compound	system	theory	remark	result
Pd (111) in contact with wurtzite-type BeO (10−10)	-	r²SCAN+rVV10 with HSE06 band edges	-	n-type barrier height 5.85 eV
monolayer ZrS2 on Pt(111)	-	r²SCAN+rVV10 with HSE06 band edges	this method failed a lab check: a barrier's change between two contacts, against spectra	n-type barrier height 0.758 eV; p-type barrier height 1.228 eV
ZnO (0001)/Zr5Pb3 interface	-	DFT (r2SCAN)	-	interface energy per unit area -2.52 J m⁻²
Cu3TaS4 (110) covered by La2Zr2O7 (110)	-	r²SCAN+rVV10 with HSE06 band edges	-	valence-band edge of the film above that of the substrate -1.86 eV; conduction-band edge of the film above that of the substrate 0.84 eV
InGaAs2 (001)/Ni3Si interface	-	r²SCAN with HSE06 band edges	this method failed its lab check	n-type barrier height 0.05 eV; p-type barrier height 0.47 eV
Pd2Si (0001) on a WSi2 (101) substrate	-	r²SCAN+rVV10	-	work of interfacial separation 3.08 J m⁻²; minimum interfacial distance 2.28 Å; V_CPD -0.52 eV
P21/c Mg3P2O8(011) on Fm-3m HfO2(110)	-	r²SCAN+rVV10 with HSE06 band edges	-	valence-band edge of the film above that of the substrate -0.78 eV; conduction-band edge of the film above that of the substrate 1.03 eV
Ti3AlC2 (0001) on a LiAlSi (110) substrate	-	r²SCAN+rVV10	-	minimum interfacial distance 2.57 Å; dipole-induced potential shift at the interface 1.11 eV
P0.6Sc0.4O2.1/GaN interface	-	DFT (r2SCAN)	a learned potential made the glass	density of the insulating layer 2.367 g/cm3; ion-clamped dielectric constant of the insulator 2.433
Ga2AsP (001)/Cr3Si interface	-	r²SCAN with HSE06 band edges	this method failed a lab check: a barrier's change between two contacts on one III–V crystal; this method failed a lab check: a barrier's change between two nitrides or other such compounds on Si or Ge	n-type barrier height 1.12 eV; p-type barrier height 0.69 eV
RbAu (110) covered by RuIn3 (101)	-	r²SCAN+rVV10 with HSE06 band edges	-	valence-band edge of the film above that of the substrate 0.28 eV; conduction-band edge of the film above that of the substrate 0.66 eV
largely disordered BeTi/Al2O3 interface, interfacial oxygen 2 nm⁻²	-	DFT (r2SCAN)	a learned potential made the glass; this method failed its lab check	eWF 3.687 eV
SiGe (100)/CuGa2 interface	-	r²SCAN with HSE06 band edges	this method failed its lab check	n-type barrier height 0.89 eV; p-type barrier height 0.14 eV
Ge (100) covered by ZnSnP2 (100), fit 2	-	hybrid DFT (HSE06)	this method missed its lab check	valence-band edge of the film above that of the substrate -0.73 eV; conduction-band edge of the film above that of the substrate 0.27 eV
Be in place of Ga or In at the interface of In0.25Ga0.75N on GaN(0001)	0.95×10¹⁴ per cm²	DFT (r2SCAN)	-	energy of segregation to the interface from within GaN -0.20 eV; energy of segregation to the interface from within In0.25Ga0.75N 0.14 eV
AlN (000-1)/TaRu interface	-	r²SCAN with HSE06 band edges	this method failed its lab check	n-type barrier height 2.36 eV; p-type barrier height 3.24 eV